First-principles data

Crystal	Symmetry	Method	Result
SnPbTe$_2$	R$\bar{3}$m, No. 166	r2SCAN+rVV10	lowest optical vibration 16 cm⁻¹; highest vibration at Γ, with the longitudinal shift 126 cm⁻¹
Zr$_5$Si$_2$Bi	I4/mcm, No. 140	r2SCAN, from the Fermi surface	mean plasma frequency 2.42 eV
MgTe	F$\bar{4}$3m, No. 216	r2SCAN+rVV10, Reuss's bound at 300 K	Reuss bulk modulus at 300 K by r2SCAN with dispersion forces 37.8 GPa
pyrite-type RhTe$_2$	-	r2SCAN+rVV10	magnetic moment 0.00 μB per atom